Simulation summary

With r²SCAN, we obtain for Mn3Zr on amorphous ZrO2 (remark: a learned potential made the glass; this method failed a lab check: effective work function on HfO₂) an effective work function of 3.813 eV.

With r2SCAN+rVV10, we obtain for Bi(0001) on HfGeO4(001) (scheelite structure) a spacing of 2.92 Å.

Calculations on amorphous SiO2/largely crystalline HfO2 with an oxide layer whose cations are 75% Tb and 25% P with r2SCAN with HSE06's opening (remark: a learned potential made the glass; 4f levels left out) yield a computed slab gap of 4.986 eV.

Calculations on Sc in place of Ti at the interface of Ti5Si3(10-11) on Si(001) (1.69×10¹⁴ per cm²) with r²SCAN (remark: the contact is strongly strained; an idealized interface; this method failed its lab check) yield an energy relative to the main interface site (as an interstitial, in the interior of Si) of 3.32 eV, an energy relative to the main interface site (in place of Ti, in the first atomic layer of Ti5Si3) of 0.00 eV, an energy relative to the main interface site (in place of Ti, in the third atomic layer of Ti5Si3) of 0.62 eV, an energy relative to the main interface site (in place of Ti, in the fourth atomic layer of Ti5Si3) of 0.75 eV and an energy relative to the main interface site (in place of Ti, in the interior of Ti5Si3) of 0.74 eV.

With r2SCAN+rVV10 with HSE06 band edges, we obtain for Pca21 ZrO2(110) on R-3m KHoS2(10-14) (remark: 4f levels left out) a valence offset (film less substrate) of -2.11 eV and a conduction offset (film less substrate) of 0.21 eV.

Calculations on the InAs/a-Si0.6Al0.4O1.8 interface with dielectric-dependent PBE0 (remark: a learned potential made the glass; this method failed its lab check) yield a computed insulator gap of 8.708 eV.

With r2SCAN with HSE06 band edges, we obtain for a largely disordered NbPb electrode on a-ZrO2, with 4.5 O/nm² at the interface (remark: a learned potential made the glass; doubtful) a hole barrier of 3.812 eV.

With HSE06, we obtain for Ti in place of Ni at the interface of NiGe(101) on Ge(111) (1.79×10¹⁴ per cm²) (remark: an idealized interface; the same calculation in r2SCAN failed its lab check) an electron barrier of 0.56 eV and a hole barrier of 0.19 eV.

Calculations on Sr2NBr(10-11)/MgF2(100) with r2SCAN+rVV10 yield a work of separation of 0.53 J/m², a shortest distance across of 2.57 Å and an interface dipole of -0.40 eV.

Calculations on the scheelite-structured LiYF4(101)–K(110) interface with r2SCAN+rVV10 with HSE06 band edges yield an electron barrier of 1.81 eV.

Calculations on TaIr3(100)/ZnAl2Se4(100) with r2SCAN+rVV10 yield a shortest distance across of 2.39 Å and an interface dipole of -1.04 eV.

With HSE06 with r2SCAN's spin-orbit shift, we obtain for monolayer SnS2 stacked on monolayer phosphorene (remark: unreliable, as it has next to no gap) a computed lower sheet's gap of 1.554 eV and a computed upper sheet's gap of 2.457 eV.

Calculations on YRh on Ge(111) with r²SCAN yield an interface energy of -0.18 J/m².

Calculations on a Ti3C2Cl2 contact to 1L-MoSSe (Se side down) with r2SCAN+rVV10 with HSE06 band edges (remark: this method failed a lab check: a barrier's change between two contacts, against spectra) yield an electron barrier of 0.999 eV and a hole barrier of 0.948 eV.

With r2SCAN+rVV10, we obtain for MnPd(001)/BaMgF4(010) (remark: this method failed a lab check: work of separation) a work of separation of 0.54 J/m².

Calculations on Ta2GaC(0001)/GaPO4(0001) with r2SCAN+rVV10 yield a shortest distance across of 2.06 Å and an interface dipole of -0.16 eV.